Simulation summary

Crystal & Symmetry & System & Method & Electron effective mass [mₑ] \\
\hline
Cu2GaAlO4 & P-3m1 & on the lattice of Cu2InAlO4 & rSCAN & 0.50 \\
ideal beta-cristobalite GeO2 & Fd-3m & - & DFT-PBEsol & 0.30 \\